Computed values

1. CsCl-type PdAl, +1% biaxial strain in the (110) plane: DFT-PBEsol density of states within about 0.2 eV of the Fermi level 0.317 states/eV per atom, mean Fermi velocity 10.42 10⁵ m/s, energy relative to the unstrained cell 2.262 meV/atom, mean in-plane stress, positive in tension 2.653 GPa
2. Ti3Co3GeSi2 in P-62m, -1% uniaxial strain along [1-100]: DFT-PBE density of states within about 0.2 eV of the Fermi level 0.755 states/eV per atom, largest spin moment on one atom 0.000 μB, energy relative to the unstrained cell 0.929 meV/atom, uniaxial stress, positive in tension -2.202 GPa
3. Sc2Ni2Sn in P4/mbm, -0.75% uniaxial strain along [001]: DFT-PBE density of states within about 0.2 eV of the Fermi level 0.699 states/eV per atom, energy relative to the unstrained cell 0.247 meV/atom, uniaxial stress, positive in tension -0.553 GPa
4. ZnGeHf2P4 in I-4: DFT-PBE density of states within about 0.2 eV of the Fermi level 0.350 states/eV per atom
5. MnFePt6 in P4/mmm: DFT (LDA) density of states within about 0.2 eV of the Fermi level 0.914 states/eV per atom, spin polarisation near the Fermi level -1.84 %, largest spin moment on one atom 3.739 μB
6. CrMnSeTe in P3m1: PW91 (remark: doubtful: the run may have ended in a false, metastable or unconverged electronic or spin state) density of states within about 0.2 eV of the Fermi level 1.112 states/eV per atom, mean Fermi velocity 1.952 10⁵ m/s
7. NbZrO4 in P-4m2: DFT-PBEsol density of states within about 0.2 eV of the Fermi level 0.633 states/eV per atom
8. Heusler VFe2Al, -4.5% uniaxial strain along [001]: DFT-PBE (remark: doubtful) density of states within about 0.2 eV of the Fermi level 0.123 states/eV per atom
9. SrTi2HfO6 in R32, at 3 GPa: DFT-PBE density of states within about 0.2 eV of the Fermi level 0.404 states/eV per atom, spin polarisation near the Fermi level 47.33 %, largest spin moment on one atom 0.449 μB
10. Ge2Si3C3Sn2 in P3m1: rSCAN density of states within about 0.2 eV of the Fermi level 0.148 states/eV per atom
11. Mg3CuO4 in Pm-3m, +1% biaxial strain in the (001) plane, other dimensions held: DFT-r2SCAN density of states within about 0.2 eV of the Fermi level 0.173 states/eV per atom, mean in-plane stress, positive in tension 3.954 GPa
12. GaSb3Se3Te3 in Cm: PBE+D3(BJ) (remark: doubtful) density of states within about 0.2 eV of the Fermi level 0.108 states/eV per atom